First-principles data

Crystal & Case & Functional & Remark & Ground-state q$_{Bader}$(W) [e] & QTAIM charge of W in the presence of the core hole, including the hole's charge [e] \\
\hline
uncovered (110) face of tungsten & surface W atom (bonded to H and 10 W; level with the adsorbate-free surface's top heavy atom; one of 2 alike) beside the adsorbed product of the step SiH4 → SiH3* + H*, surface concentration Γ = 0.88 nm⁻² & r²SCAN on r²SCAN+rVV10 geometries & the product may have lower forms & 0.13 & -0.45 \\